Computed values

r2SCAN gives stannite copper zinc silicon sulfide (I$\bar{4}$2m) a percent change in lattice parameter a per 1% change in volume of 0.33 and a percent change in lattice parameter c per 1% change in volume of 0.35.

HSE06 gives β-iron tetraphosphide (C2/c) an ε$_∞$ of 13.3, a refractive index of 3.64, a birefringence δ of 0.111, a reflectivity below the band gap of 0.324 and an electronic part of the polarisability (α$_{el}$) of 13.9 Å³ per formula unit.